MgZnSSe [P3m1] by MACE-MPA-0 (machine-learned potential) -> formation energy -1.00 eV per atom
Y₂Fe₁₇C₃ [R-3m] by r2SCAN (remark: doubtful: it includes the strain energy of another functional's geometry) -> formation energy -0.03 eV per atom